Calculated properties

With r2SCAN+rVV10, we obtain for amorphous Si52La25Ba23 oxide (remark: a learned potential made the glass) a mean Born charge (Ba) of 2.65 e, a mean Born charge (La) of 3.90 e, a mean Born charge (O) of -1.95 e and a mean Born charge (Si) of 3.13 e.
Calculations on non-crystalline Hf0.7Y0.22Sr0.08O1.81 with r2SCAN+rVV10 (remark: a learned potential made the glass) yield a mean Born charge (Hf) of 4.85 e, a mean Born charge (O) of -2.47 e, a mean Born charge (Sr) of 2.64 e and a mean Born charge (Y) of 3.86 e.